First-principles data

formula, system, method, remark, result
amorphous In-Ga-Zn oxide (In:Ga:Zn = 2:1:3), "In atom (bonded to 5 O; 2.83 Å from the defect) at interstitial H (charge -1; as a hydroxyl; nearest metals Zn at 2.4 Å, Zn at 2.5 Å, Ga at 2.5 Å, In at 2.8 Å and Ga at 3.0 Å)", HSE06 on r2SCAN geometries, "such values missed their lab check, which had only other elements; a learned potential made the glass; metals trap two of the electrons, and in HSE06 such forms are almost never as stable as charge +1; includes a lasting rearrangement of the glass", C_Q (e²qQ/h) of ¹¹⁵In 348 MHz
amorphous InZnO_x (In/Zn = 5/1), "In atom (neighbours O at 2.06, 2.13, 2.27 and 2.30 Å; H at 1.82 Å; nearest metal Zn at 3.29 Å; 1.82 Å from the defect) at an O vacancy holding one H (charge -1; as H on metal; the missing O was bonded to 4 In; nearest metals In at 2.0 Å, In at 2.2 Å, In at 2.3 Å, In at 2.4 Å and Zn at 3.3 Å)", LAK on r2SCAN geometries, "such values missed their lab check, which had only other elements; a learned potential made the glass; it may ionize in a larger cell; metals trap two of the electrons, and in HSE06 such forms are almost never as stable as charge +1", C_Q (e²qQ/h) of ¹¹⁵In -319 MHz; ηQ 0.27
amorphous InGaO_x (In/Ga = 1/1), "In atom (bonded to 5 O; 3.53 Å from the defect) at an O vacancy holding two H (charge +2; as one H on metal and a hydroxyl; the missing O was bonded to 3 Ga; nearest metals Ga at 1.9 Å, Ga at 2.0 Å, Ga at 2.4 Å, In at 3.3 Å and Ga at 3.3 Å)", LAK on r2SCAN geometries, "such values missed their lab check, which had only other elements; a learned potential made the glass; the sign means little, as η is near 1", C_Q (e²qQ/h) of ¹¹⁵In -232 MHz
amorphous indium gallium zinc oxide with an atomic ratio of In:Ga:Zn = 4:1:1, "In atom (bonded to 5 O; 3.46 Å from the defect) at interstitial H (charge -1; as H on metal; nearest metals Zn at 1.6 Å, In at 2.4 Å, Ga at 2.9 Å, In at 3.0 Å and In at 3.0 Å)", LAK on r2SCAN geometries, "such values missed their lab check, which had only other elements; a learned potential made the glass; usually not the lowest form at this charge", C_Q (e²qQ/h) of ¹¹⁵In -211 MHz
amorphous In-Zn oxide (In:Zn = 2:1), "In atom (bonded to 6 O; 3.15 Å from the defect) at an O vacancy (charge +2; the missing O was bonded to 2 In and 2 Zn; nearest metals Zn at 2.1 Å, In at 2.4 Å, Zn at 2.5 Å, In at 2.7 Å and In at 3.2 Å)", HSE06 on r2SCAN geometries, "such values missed their lab check, which had only other elements; a learned potential made the glass", C_Q (e²qQ/h) of ¹¹⁵In -220 MHz
amorphous InGaO_x (In/Ga = 1/2), "In atom (bonded to 4 O; to 6 O without the defect; 3.30 Å from the defect) at interstitial H (charge -1; as a hydroxyl; nearest metals Ga at 2.5 Å, In at 2.6 Å, Ga at 2.8 Å, In at 2.9 Å and Ga at 2.9 Å)", DFT (r2SCAN), "such values missed their lab check, which had only other elements; a learned potential made the glass; metals trap two of the electrons, and in HSE06 such forms are almost never as stable as charge +1; includes a lasting rearrangement of the glass", C_Q (e²qQ/h) of ¹¹⁵In -335 MHz; ηQ 0.40
amorphous indium gallium zinc oxide with an atomic ratio of In:Ga:Zn = 3:1:1, "In atom (bonded to 6 O at 2.07 to 2.35 Å) (the lower in coupling of 2 such), non-defective cell, melt-quench realization 7", r2SCAN with semicore states, "such values missed their lab check, which had only other elements; a learned potential made the glass", C_Q (e²qQ/h) of ¹¹⁵In -151 MHz
amorphous indium gallium zinc oxide with an atomic ratio of In:Ga:Zn = 10:1:1, "In atom (bonded to 6 O; 3.30 Å from the defect) at interstitial H (charge -1; as H on metal; nearest metals Zn at 1.8 Å, In at 1.9 Å, In at 2.9 Å, In at 3.3 Å and In at 3.4 Å)", DFT (r2SCAN), "such values missed their lab check, which had only other elements; a learned potential made the glass; the structure isn't a minimum in HSE06; usually not the lowest form at this charge", C_Q (e²qQ/h) of ¹¹⁵In 223 MHz; ηQ 0.03
amorphous indium gallium zinc oxide with an atomic ratio of In:Ga:Zn = 3:2:1, "In atom (bonded to 5 O; to 6 O without the defect; 2.33 Å from the defect) at an O vacancy holding two H (charge +2; as one H on metal and a hydroxyl; the missing O was bonded to 2 In and 2 Ga; nearest metals Ga at 1.7 Å, In at 2.3 Å, In at 2.4 Å, Ga at 2.6 Å and In at 3.5 Å)", DFT (r2SCAN), "such values missed their lab check, which had only other elements; a learned potential made the glass", C_Q (e²qQ/h) of ¹¹⁵In -209 MHz; ηQ 0.59
amorphous InZnO_x (In/Zn = 1/1), "In atom (bonded to 4 O; 3.73 Å from the defect) at interstitial H (charge -1; as H on metal; nearest metals In at 1.8 Å, In at 2.7 Å, Zn at 2.9 Å, In at 2.9 Å and Zn at 3.5 Å)", DFT (r2SCAN), "such values missed their lab check, which had only other elements; a learned potential made the glass; the structure isn't a minimum in HSE06; usually not the lowest form at this charge", C_Q (e²qQ/h) of ¹¹⁵In 310 MHz; ηQ 0.38
amorphous In₂O₃, "In atom (bonded to 5 O; to 6 O without the defect; 2.24 Å from the defect) at an O vacancy (charge +2; the missing O was bonded to 4 In; nearest metals In at 2.2 Å, In at 2.6 Å, In at 2.7 Å, In at 2.8 Å and In at 3.6 Å)", HSE06 on r2SCAN geometries, "such values missed their lab check, which had only other elements; a learned potential made the glass; includes a lasting rearrangement of the glass", C_Q (e²qQ/h) of ¹¹⁵In 174 MHz
amorphous indium gallium zinc oxide with an atomic ratio of In:Ga:Zn = 1:3:6, "In atom (bonded to 5 O; 3.08 Å from the defect) at an O vacancy (charge +2; the missing O was bonded to 1 In and 3 Zn; nearest metals Zn at 2.2 Å, Zn at 2.2 Å, Zn at 2.3 Å, In at 2.4 Å and Zn at 3.0 Å)", LAK on r2SCAN geometries, "such values missed their lab check, which had only other elements; a learned potential made the glass; includes a lasting rearrangement of the glass", C_Q (e²qQ/h) of ¹¹⁵In -358 MHz
amorphous InGaO_x (In/Ga = 2/1), "In atom (bonded to 6 O; 3.32 Å from the defect) at interstitial H (charge -1; as H on metal; nearest metals Ga at 1.8 Å, In at 1.9 Å, Ga at 2.5 Å, Ga at 2.9 Å and Ga at 3.1 Å)", LAK on r2SCAN geometries, "such values missed their lab check, which had only other elements; a learned potential made the glass; usually not the lowest form at this charge", C_Q (e²qQ/h) of ¹¹⁵In -272 MHz
amorphous InGaO_x (In/Ga = 3/1), "In atom (bonded to 6 O; 2.53 Å from the defect) at an O vacancy (charge +2; the missing O was bonded to 2 In and 1 Ga; nearest metals Ga at 2.3 Å, In at 2.5 Å, In at 2.5 Å, Ga at 2.6 Å and In at 2.9 Å)", DFT (r2SCAN), "such values missed their lab check, which had only other elements; a learned potential made the glass", C_Q (e²qQ/h) of ¹¹⁵In -277 MHz; ηQ 0.46
amorphous In-Ga-Zn oxide (In:Ga:Zn = 5:1:6), "In atom (bonded to 6 O; 3.68 Å from the defect) at an O vacancy holding one H (charge -1; as H on metal; the missing O was bonded to 2 In and 1 Ga; nearest metals Ga at 1.6 Å, In at 1.7 Å, In at 2.4 Å, Zn at 3.3 Å and Zn at 3.7 Å)", DFT (r2SCAN), "such values missed their lab check, which had only other elements; a learned potential made the glass; it may ionize in a larger cell; metals trap two of the electrons, and in HSE06 such forms are almost never as stable as charge +1", C_Q (e²qQ/h) of ¹¹⁵In -206 MHz; ηQ 0.59
amorphous InZnO_x (In/Zn = 1/2), "In atom (bonded to 5 O and 1 H; to 5 O without the defect; 1.94 Å from the defect) at an O vacancy holding one H (charge +1; as H on metal; the missing O was bonded to 2 In and 2 Zn; nearest metals Zn at 1.9 Å, In at 2.0 Å, Zn at 2.3 Å, In at 2.4 Å and Zn at 3.3 Å)", LAK on r2SCAN geometries, "such values missed their lab check, which had only other elements; a learned potential made the glass", C_Q (e²qQ/h) of ¹¹⁵In 236 MHz